First-principles data

Task: estimate the derived from the filling of voids (a learned potential's choice of filling) result for hexagonal NdCu2Al in No. 194.
Answer: capacity on filling it with Li 88 mAh/g

Task: estimate the derived from the filling of voids (a learned potential's choice of filling) result for triclinic Y5V2O12 in No. 2.
Answer: capacity on filling it with Li 36 mAh/g